Simulation summary

Cs2Pd2PtSe4 (Fmmm) / LDA / mixing enthalpy with respect to Fmmm Cs2Pd3Se4 and Fmmm Cs2Pt3Se4: -2.783 meV/atom